compound & space group & case & functional & remark & result \\
\hline
rhombohedral C$_4$Si & R3m & +1.2% uniaxial strain along [0001] & PET-MAD-S 1.6+D3(BJ) (machine-learned potential) & - & energy relative to the unstrained structure 3.011 meV per atom; σ$_{uniaxial}$ (tensile > 0) 10.80 GPa \\
kyanite (Al2SiO5) & P-1 & +1.5% uniaxial strain along [010] & rigid-ion Morse (force field) & - & energy relative to the unstrained structure 1.894 meV per atom; σ$_{uniaxial}$ (tensile > 0) 4.435 GPa \\
orthorhombic AuAg$_2$Pt$_3$Mg$_6$Ba$_3$ & Fmm2 & -3% biaxial strain in the (010) plane & DFT (PBEsol) & - & energy relative to the unstrained structure 12.38 meV per atom; mean in-plane normal stress in the tension-positive convention -2.834 GPa \\
beta-TaLi$_3$O$_4$ & - & -3% uniaxial strain along [100] & MACE-MPA-0 (machine-learned potential) & - & energy relative to the unstrained structure 2.693 meV per atom; σ$_{uniaxial}$ (tensile > 0) -3.027 GPa \\
Sc3GaAl3N7 & R3m & +2% uniaxial strain along [1-100], other dimensions held & PET-MAD-S 1.6 (machine-learned potential) & - & energy relative to the unstrained structure 5.611 meV per atom; σ$_{uniaxial}$ (tensile > 0) 9.046 GPa \\
rhombohedral ordered Mg$_{0.25}$Hg$_{0.75}$S & R3m & +2.4% biaxial strain in the (0001) plane, other dimensions held & MACE-MPA-0+D3(BJ) (machine-learned potential) & - & energy relative to the unstrained structure 11.22 meV per atom; mean in-plane normal stress in the tension-positive convention 2.824 GPa \\
triclinic Ga$_2$TeSe$_2$ & P1 & -2.4% biaxial strain in the (001) plane & SevenNet-l3i5+D3(BJ) (machine-learned potential) & - & energy relative to the unstrained structure 7.973 meV per atom; mean in-plane normal stress in the tension-positive convention -2.090 GPa \\
hexagonal Sc$_3$P$_2$Bi & P6$_3$/mmc & -4.5% uniaxial strain along [0001], other dimensions held & PET-OMat-S (machine-learned potential) & - & energy relative to the unstrained structure 21.50 meV per atom; σ$_{uniaxial}$ (tensile > 0) -7.345 GPa \\
alpha-Cr & - & +6.75% shear strain between [001] and [110] & ADP (force field) & - & energy relative to the unstrained structure 21.77 meV per atom; shear stress τ 9.708 GPa \\
chalcopyrite AgGaS2 & I-42d & -0.8% biaxial strain in the (110) plane & PET-OMat-S (machine-learned potential) & - & energy relative to the unstrained structure 0.822 meV per atom; mean in-plane normal stress in the tension-positive convention -0.752 GPa \\
kesterite SnZnCu$_2$Se$_4$ & - & +4.5% shear strain between [100] and [001] & PET-OMat-S (machine-learned potential) & - & energy relative to the unstrained structure 5.047 meV per atom; shear stress τ 1.503 GPa \\
rhombohedral Nb$_2$V$_3$Mo intermetallic & R$\bar{3}$m & -3% biaxial strain in the (0001) plane & PET-OMAD-S (machine-learned potential) & - & energy relative to the unstrained structure 15.94 meV per atom; mean in-plane normal stress in the tension-positive convention -5.644 GPa \\
triclinic C$_{14}$H$_{14}$N$_4$O$_6$ & P$\bar{1}$ & -1.5% uniaxial strain along [100] & r²SCAN+D3(BJ) & - & energy relative to the unstrained structure 0.091 meV per atom; σ$_{uniaxial}$ (tensile > 0) -0.203 GPa \\
trigonal ordered CdSe$_{0.5}$Te$_{0.5}$ & P3m1 & +1% biaxial strain in the (11-20) plane & r2SCAN meta-GGA & - & energy relative to the unstrained structure 1.101 meV per atom; mean in-plane normal stress in the tension-positive convention 0.660 GPa \\
orthorhombic hafnium tin oxide HfSnO$_4$ & Pmn2$_1$ & +1% uniaxial strain along [001] & PET-OMAD-S (machine-learned potential) & - & energy relative to the unstrained structure 0.391 meV per atom; σ$_{uniaxial}$ (tensile > 0) 1.142 GPa \\
cubic Ni$_2$GeS$_4$ & Fd$\bar{3}$m & -1.5% biaxial strain in the (001) plane & PET-OMat-S (machine-learned potential) & - & energy relative to the unstrained structure 1.454 meV per atom; mean in-plane normal stress in the tension-positive convention -0.698 GPa \\
Pd2Pb & P63/mmc & -2% biaxial strain in the (0001) plane & DFT (PBEsol) & - & energy relative to the unstrained structure 13.46 meV per atom; mean in-plane normal stress in the tension-positive convention -6.262 GPa \\
K4Ta3NbO12 & Im-3m & +2% biaxial strain in the (111) plane & MACE-MPA-0 (machine-learned potential) & - & energy relative to the unstrained structure 10.26 meV per atom; mean in-plane normal stress in the tension-positive convention 6.157 GPa \\
CsCl-type FeSi & - & +1.5% biaxial strain in the (111) plane, other dimensions held & DFT (PBEsol) & - & energy relative to the unstrained structure 8.055 meV per atom; mean in-plane normal stress in the tension-positive convention 8.039 GPa \\
C12H4I4O2S4 & P-1 & +0.5% biaxial strain in the (100) plane & r²SCAN+rVV10 & - & energy relative to the unstrained structure 0.078 meV per atom; mean in-plane normal stress in the tension-positive convention 0.167 GPa \\
ordered GeSe$_{0.5}$Te$_{0.5}$ & - & ultrathin sheet, +1.5% biaxial strain in its plane & PET-OMAD-S (machine-learned potential) & - & energy relative to the unstrained structure 3.098 meV per atom; mean in-plane 2D stress (positive = tensile) 0.750 N/m \\
monoclinic Al$_4$Pd$_2$CaSrSi$_2$ & C2 & -2.4% biaxial strain in the (100) plane & DFT (PBEsol) & doubtful & energy relative to the unstrained structure 10.85 meV per atom \\
rhombohedral C & R$\bar{3}$m & +1.2% shear strain between [1-100] and [11-20] & BEEF-vdW & doubtful: the cell may not be fully relaxed & energy relative to the unstrained structure 1.749 meV per atom; shear stress τ 4.803 GPa \\
tetragonal Pd$_5$CuCd$_4$ intermetallic & P4/mmm & +3% uniaxial strain along [110] & PET-OMAD-S (machine-learned potential) & - & energy relative to the unstrained structure 4.000 meV per atom; σ$_{uniaxial}$ (tensile > 0) 2.590 GPa \\